{"compound": "La5Ru2Au2", "space_group": "Cmce", "method": "r2SCAN meta-GGA", "V/N [A^3/atom]": 27}
{"compound": "Y6GeP2S3", "space_group": "C2/m", "method": "r2SCAN meta-GGA", "V/N [A^3/atom]": 23}
{"compound": "Y2ScAg", "space_group": "P4/mmm", "method": "r2SCAN meta-GGA", "V/N [A^3/atom]": 27}
{"compound": "Pb4Ti3TeO13", "space_group": "R3m", "method": "r2SCAN meta-GGA", "V/N [A^3/atom]": 13}
{"compound": "LiAcPd2Ge2", "space_group": "P-3m1", "method": "r2SCAN meta-GGA", "V/N [A^3/atom]": 20}
{"compound": "Ca5Rh2Ag2", "space_group": "Cmce", "method": "r2SCAN meta-GGA", "V/N [A^3/atom]": 25}
{"compound": "CdNpTiO6", "space_group": "P-31c", "method": "r2SCAN+U", "V/N [A^3/atom]": 13}
{"compound": "BiAlS2", "space_group": "P2/c", "method": "r2SCAN meta-GGA", "V/N [A^3/atom]": 22}
{"compound": "LaCuBr4", "space_group": "C2/c", "method": "r2SCAN+rVV10", "V/N [A^3/atom]": 29}
{"compound": "LaPtSn3", "space_group": "Cmmm", "method": "r2SCAN meta-GGA", "V/N [A^3/atom]": 26}
{"compound": "β-strontium hafnium sulfide", "method": "r2SCAN meta-GGA", "V/N [A^3/atom]": 23}
{"compound": "RhPd3Sn2", "space_group": "Pmc2_1", "method": "r2SCAN meta-GGA", "V/N [A^3/atom]": 17}
{"compound": "Fe2PaTiO6", "space_group": "P1", "method": "r2SCAN+U", "V/N [A^3/atom]": 12}
{"compound": "CsNaAgI3", "space_group": "P21/m", "method": "r2SCAN+rVV10", "V/N [A^3/atom]": 40}
{"compound": "ZrMnGe2", "space_group": "P4/nmm", "method": "r2SCAN meta-GGA", "V/N [A^3/atom]": 17}
{"compound": "RbI2Br4", "space_group": "Fddd", "method": "r2SCAN+rVV10", "V/N [A^3/atom]": 41}
{"compound": "C7H5MgNO5", "space_group": "P2_1/c", "method": "r2SCAN+rVV10", "V/N [A^3/atom]": 10}
{"compound": "Y2Sn", "space_group": "Pnma", "method": "r2SCAN meta-GGA", "V/N [A^3/atom]": 28}
{"compound": "Co8RhSe8", "space_group": "Fm-3m", "method": "r2SCAN meta-GGA", "V/N [A^3/atom]": 17}
{"compound": "FrDyTe4", "space_group": "P4/nbm", "method": "r2SCAN+rVV10", "V/N [A^3/atom]": 37}
{"compound": "Na2CeCrF8", "space_group": "P-1", "method": "r2SCAN+U", "V/N [A^3/atom]": 14}
{"compound": "Bi2NiRhO6", "space_group": "P2_1/c", "method": "r2SCAN+U", "V/N [A^3/atom]": 12}
{"compound": "Ag3Zn3Al2", "space_group": "C2/m", "method": "r2SCAN meta-GGA", "V/N [A^3/atom]": 16}
{"compound": "Fe2BiO", "space_group": "I41/amd", "method": "r2SCAN meta-GGA", "V/N [A^3/atom]": 18}
{"compound": "IrPt8", "space_group": "I4/mmm", "method": "r2SCAN meta-GGA", "V/N [A^3/atom]": 15}
{"compound": "BaZn3Ga4", "space_group": "P4/mmm", "method": "r2SCAN meta-GGA", "V/N [A^3/atom]": 20}
{"compound": "Na3CeNp2Se6", "space_group": "C2/m", "method": "r2SCAN+rVV10", "V/N [A^3/atom]": 27}
{"compound": "Zr2AlN", "space_group": "P63/mmc", "method": "r2SCAN meta-GGA", "V/N [A^3/atom]": 16}
{"compound": "TaVFe2Sb2", "space_group": "Pm", "method": "r2SCAN meta-GGA", "V/N [A^3/atom]": 17}
{"compound": "RbAgRuCl6", "space_group": "C2", "method": "r2SCAN+rVV10", "V/N [A^3/atom]": 27}
{"compound": "K4Ce3DyS8", "space_group": "R-3m", "method": "r2SCAN+rVV10", "V/N [A^3/atom]": 27}
{"compound": "Ce2Co3Ge5", "space_group": "Ibam", "method": "r2SCAN meta-GGA", "V/N [A^3/atom]": 17}